Calculated properties

| formula | symmetry | system | theory | result |
|---|---|---|---|---|
| triclinic GaAlSTeSe | #1 | -1% biaxial strain in the (100) plane | r2SCAN | m$_{e}$* 0.33 mₑ |
| tetragonal ZrPt$_{2}$Cu | #139 | - | r2SCAN | ρ 14.42 g/cc; mean nearest-neighbor separation 2.799 Å; unit-cell edge length a 4.006 Å; lattice parameter c 7.821 Å; Pt-site bond length averaged over the 12 nearest neighbours 2.810 Å |
| trigonal Ga$_{3}$AlSe$_{3}$S | #156 | -0.75% biaxial strain in the (0001) plane | r2SCAN+D3(BJ) | calculated direct gap E$_{g}$,dir 1.901 eV |
| Ga4TeSe3 | Cm | +2.4% uniaxial strain along [010] | PET-OMat-S+D3(BJ) (machine-learned potential) | strain energy E$_{s}$ 3.326 meV per atom; tension-positive uniaxial stress 1.670 GPa |